{"formula": "4H-carborundum", "case": "substitutional technetium impurity at the silicon site, 4H polytype, charge +1, spin 1, on the quasi-cubic site of Si, about C3v symmetry, nucleus: C with 3 Si at 1.90 Å and 1 Tc at 1.99 Å, 1.99 Å from the atom with the most spin", "xc": "r2SCAN on HSE06 geometries", "remark": "in a test radical the isotropic part was over 25% off the all-electron value", "A_iso(¹³C) [MHz]": -8.69, "axial component b of the carbon-13 hyperfine tensor (A∥ = a + 2b) [MHz]": -1.03}